DFT results

HSE06 gives SrCa3Ag4 (P4/mmm) an electronic DOS in a window of about ±0.4 eV centered on the Fermi energy of 0.517 states/eV per atom. AM05 gives a neutral Zn vacancy in HfWZn4 (F-43m) (24-atom cell) an electronic DOS in a window of about ±0.4 eV centered on the Fermi energy of 0.706 states/eV per atom. rev-vdW-DF2 gives strontium at the bismuth position (Sr_Bi) (site 3 of 3) in tsumoite (BiTe) (1 in 18) (remark: doubtful: the moment doesn't fit the electron count, so bands are partly filled on this k-mesh) a total magnetic moment per cell of 0.557 μB and a highest spin moment of any atom of 0.055 μB. PBEsol predicts that the (11-20) surface of Ti2Cr2C3N (R-3m) (7.3 Å film) has an electronic DOS in a window of about ±0.2 eV centered on the Fermi energy of 0.556 states/eV per atom.